Computed values

Calculations on manganese incorporated on the gallium sublattice neighboring tin incorporated on the gallium sublattice in wurtzite gallium nitride (charge 0, spin 5/2, about C1 symmetry, nucleus: Mn with 4 N at 2.05 to 2.09 Å, part of the defect and with the most spin) with r2SCAN on HSE06 geometries (remark: not checked against measurements) yield a CQ(⁵⁵Mn) of 15.8 MHz.